Simulation summary

compound, system, method, remark, result
"amorphous HfO2 with 6.7 OH per nm², then with OH replaced by Br at 1.7 per nm²", "recoil ejection of HfBr from the surface, kick along the outward normal to the group HfBr as a whole, which has 5 Hf-O bonds to the surface and whose Hf lies 2.58 Å below the highest atom, 1.19 nm² cell at 0 K", RPBE on r2SCAN geometries, not checked against measurements; a learned potential made the glass, frozen-fragment dissociation energy for loss of neutral HfBr 18.00 eV
Cl/Si(100) at a coverage of 10.2 nm⁻² (substrate initially bare with p(2×2) buckled dimers), "recoil ejection of Cl from the surface, kick along the outward normal to the Cl atom, which has 1 Cl-Si bond to the surface and is outermost, 1.18 nm² cell at 0 K", PBEsol on r2SCAN geometries, the same calculation in r2SCAN missed its lab check on differences between elements' cohesive energies, unrelaxed removal energy of neutral Cl (all atoms fixed) 4.58 eV